formula & system & functional & remark & result \\
\hline
bare Ru(0001) & O atom (in CO; bonded to C; one of 2 alike) of the adsorbed product of the step Co(C5H5)(CO)* → Co(C5H5)* + CO* (earlier: CoCp(CO)2 dissociates at its bond to CO), coverage 0.99 per nm² & r2SCAN+rVV10 & not fully relaxed in its magnetic state; may be in another magnetic state; the product may have lower forms & bond length O-C 1.15 Å; height above the adsorbate-free surface's top heavy atom 3.1 Å \\
hydroxylated m-HfO2(-111) surface with terminal OH, bridging OH and H2O coverages of 2.3, 2.3 and 2.3 nm⁻² & O atom (in C2H3O2; bonded to C, and to Hf of the surface) of reacted acetic acid (split into C2H3O2 (on Hf) and H (on O)), θ = 0.76 nm⁻² & r2SCAN+rVV10 & other products may be lower & bond length O-C 1.27 Å; bond length O-Hf (to the surface) 2.14 Å; height above the adsorbate-free surface's top heavy atom 0.2 Å \\
dehydrated amorphous SiO2 surface exposing strained silicon atoms and bearing 1.4 free OH groups per square nanometer & O atom (in C7H5CoO2; bonded to C; accepting an H bond from O) of reacted CoCp(CO)2 (inserted into a surface Si-O bond), θ = 0.69 nm⁻² & r2SCAN+rVV10 & one small patch, and a learned potential made the glass; the surface is metastable, as it has a lower form; other products may be lower & bond length O-C 1.15 Å; hydrogen-bond length from H to its acceptor (accepted from O) 2.17 Å; height above the adsorbate-free surface's top heavy atom 0.6 Å \\
Ir(111) surface with a 1/4 ML (2×2) oxygen overlayer in fcc hollow sites & O atom (in C3H5O; bonded to C, and to Ir of the surface) of reacted EtCOOH (split into C3H5O (on Ir and O) and OH (on Ir)), θ = 0.98 nm⁻² & r2SCAN+rVV10 & other products may be lower & bond length O-C 1.27 Å; bond length O-Ir (to the surface) 2.06 Å; height above the adsorbate-free surface's top heavy atom 0.8 Å \\
Mo(110), with half a layer of O in threefold hollows (2×1) & O atom (in CO; bonded to C) of reacted Mo(CO)6 (split into C5MoO5 (on Mo and O) and CO (on Mo)), coverage 0.89 per nm² & r2SCAN+rVV10 & other products may be lower & bond length O-C 1.16 Å; height above the adsorbate-free surface's top heavy atom 1.7 Å \\
hydroxylated α-Al2O3(0001), with 15.3 bridging OH per nm² & O atom (in C4H10AlO; bonded to C and Al; accepting an H bond from O) of the adsorbed product of the step O-H* + AlMe2(OiPr) → O-AlMe(OiPr)* + CH4, coverage 0.73 per nm² & r2SCAN+rVV10 & the product may have lower forms & bond length O-C 1.41 Å; bond length O-Al 1.80 Å; hydrogen-bond length from H to its acceptor (accepted from O) 1.64 Å; height above the adsorbate-free surface's top heavy atom 2.1 Å \\
pristine p(2×2)-reconstructed Si(100) with buckled dimers & O atom (bonded to C and Si; one of 3 alike) of intact adsorbed Si(OEt)4, θ = 0.85 nm⁻² & r2SCAN+rVV10 & at best metastable, as a reacted form is lower & bond length O-C 1.44 Å; bond length O-Si 1.60 Å; height above the adsorbate-free surface's top heavy atom 3.7 Å \\
adsorbate-free β-Si3N4(0001) & O atom (in C5H7O2; bonded to C, and to Si of the surface; accepting an H bond from N; one of 2 alike) of reacted acetylacetone (enol) (split into C5H7O2 (on N and Si) and H (on N)), θ = 0.67 nm⁻² & r2SCAN+rVV10 & the surface is metastable, as it has a lower form; other products may be lower & bond length O-C 1.49 Å; bond length O-Si (to the surface) 1.66 Å; hydrogen-bond length from H to its acceptor (accepted from N) 2.24 Å; height above the adsorbate-free surface's top heavy atom 1.1 Å \\
OH-terminated amorphous InGaZnO4 (6.9 OH nm⁻²) & O atom (in C3H8AlO2; bonded to C and Al, and to Ga of the surface) of the adsorbed product of the step O-AlMe(OiPr)* + H2O → O-Al(OH)(OiPr)* + CH4 (earlier: AlMe2(OiPr) monomer binds at O-H and loses Me as CH4), θ = 0.86 nm⁻² & r2SCAN+rVV10 & one small patch, and a learned potential made the glass; the surface is metastable, as it has a lower form; the product may have lower forms & bond length O-C 1.46 Å; bond length O-Al 1.84 Å; bond length O-Ga (to the surface) 1.93 Å; height above the adsorbate-free surface's top heavy atom 0.6 Å \\